Computed values

otherwise adsorbate-free Si(001)-(2×1) capped by one monolayer of Ge, reaction C2H5* → H* + C2H4(g) (β-hydride elimination; the group's β H atom goes to a surface Ge atom that is two bonds from its site) at the two atoms of one dimer (Ge-C2H5 and Ge-H), 2.36 nm² surface cell / r2SCAN+rVV10 (remark: a state with two lone dangling bonds may have a lower, spin-polarized form; its electronic state is in doubt) / d_H-Ge (new bond, final state): 1.54 Å